DFT results

crystal; system; theory; remark; mean length of its Ga-O bonds to the surface (before the kick) [Å]; length of its Cl-In bond to the surface (before the kick) [Å]; Ga-Cl bond length within the group (before the kick) [Å]; total Bader charge of the group (before the kick) [e]; Bader charge of the kicked Ga (before the kick) [e]; mean Bader charge of the In bonded to it (before the kick) [e]
rearranged amorphous InGaZnO4 with OH, then modified by replacing OH with Cl (5.2 per nm²); recoil ejection of GaCl from the surface, kick along the outward normal to the group GaCl as a whole with ligands that it shared with its neighbours, which has 3 Ga-O and 1 Cl-In bonds to the surface and whose Ga lies 3.27 Å below the highest atom, 1.16 nm² cell at 0 K; DFT (r2SCAN); a learned potential made the glass; 1.86; 2.65; 2.20; 1.25; 1.82; 1.85